Crystal, Symmetry, System, Functional, Remark, Result, experimental value
trigonal Ga2SeS, P-3m1, "nanosheet, 2 layers", PBEsol+D3(BJ), -, electron affinity 3.75 eV, -
trigonal LiFeSSe, P3m1, "(11-20) slab, 5.3 Å film", DFT-LDA, doubtful, computed Eg 0.00 eV, -
2H-silicon carbide, P6_3mc, -, WC, -, computed minimum direct band gap 3.848 eV, "SiC (3C, F-43m): smallest direct gap = 6.0 eV (298 K)"
monoclinic Mg2CdZnO4, Pm, -, GGA-PBEsol, -, formation enthalpy -1.96 eV per atom, -
orthorhombic Mg3SbAs, Pmm2, -, PET-OMat-S (machine-learned potential), -, mean atomic volume 27.0 Å³ per atom, -
ilmenite-type MgSnO3, R-3, "(0001) surface, 9.5 Å film", GGA-PBE, -, electron affinity 3.19 eV, -
monoclinic SiGe3O8, C2, "Cl_O defect (site 2 of 4), 12.5% Cl", GGA-PBEsol, -, unit-cell parameter a 7.306 angstrom; lattice parameter b 7.391 angstrom; c-axis lattice parameter 8.005 angstrom; average bond length at the dopant site (2 nearest neighbors) 2.527 angstrom; change in cell volume per atom 20.88 %, -
Hf2PtS2Se4, P3m1, "Bi substituting for Pt, 1 in 4", rev-vdW-DF2, -, unit-cell parameter a 3.704 angstrom; c-axis lattice parameter 17.78 angstrom; average bond length at the dopant site (6 nearest neighbors) 2.765 angstrom; change in cell volume per atom 3.113 %, -
zinc-blende InAs, F-43m, "neutral As-on-In antisite, 32-atom cell", GGA-PBE, -, computed largest energy gap near the Fermi level 0.287 eV; computed energy gap between occupied and unoccupied states 0.287 eV, "undoped InAs (zinc blende, F-43m): band gap = 0.36 eV"
ilmenite cadmium metastannate, R-3, "V_Sn[0] defect, 40-atom cell, from the pure elements", GGA-PBE, doubtful: it includes the strain energy of another functional's geometry, E_f 10.63 eV, -
body-centered tetragonal indium, -, "(001) slab, 15.7 Å film", GGA-PBEsol, -, specific surface energy 0.51 J m⁻², In (I4/mmm): mean surface energy = 0.63 J/m² (generally measured just below melting point)
L10 NiPt, P4/mmm, "(110) slab, 11.5 Å film", GGA-PBE, -, total magnetic moment per atom 0.57 μ_B/atom, -
2H-tungsten diselenide, P6_3/mmc, "Se_W[0] defect, under +1% of biaxial strain in the (0001) plane, 24-atom cell, Se-rich", PBE+D3(BJ), -, E_f 2.95 eV, -
rock-salt cesium iodide, -, "(001) slab, 15.3 Å film", PET-OMat-S (machine-learned potential), -, specific surface energy 0.06 J m⁻², -
B2 cobalt aluminide, Pm-3m, "(110) slab, 6.0 Å film", r2SCAN meta-GGA, -, electron work function 4.88 eV, -
monoclinic Mo2S3Te, Cm, "nanosheet, 1 layer", GLLB-SC, -, orientationally averaged effective hole mass (harmonic average) 2.023 mₑ, -
orthorhombic titanium dioxide, Pnma, "(001) slab, 13.5 Å film", LDA+U, doubtful: it includes the strain energy of another functional's geometry, specific surface energy 1.00 J m⁻², "TiO2 (rutile, P42/mnm): mean surface energy = 2.2 J/m² (anhydrous surface)"
pyrite-type zinc diselenide, -, "(110) slab, 4.4 Å film", GGA-PBE, doubtful: it includes the strain energy of another functional's geometry, specific surface energy 0.15 J m⁻², -
monoclinic palladium diphosphide, C2/c, "(001) slab, 12.4 Å film", GGA-PBE, doubtful: it includes the strain energy of another functional's geometry, specific surface energy 1.44 J m⁻², -
orthorhombic In2BAs3, Imm2, "(100) slab, 7.8 Å film", r2SCAN meta-GGA, -, electron affinity 4.21 eV, -
orthorhombic CoPtSi2, Pmn2_1, "(100) slab, 5.1 Å film", PW91, -, electron work function 4.67 eV, -
trigonal In2GaPAs2, P3m1, -, GGA-PBE, -, bulk elastic modulus 55 GPa, -
rhombohedral GaBAsSb, R3m, "(11-20) slab, 7.7 Å film", HSE06@PBE, -, electron affinity 3.97 eV, -
tetragonal WTeMo2O12, P4, -, SevenNet-l3i5 (machine-learned potential), -, highest phonon frequency at q = 0 for the cell used in the calculation 1012 cm-1, -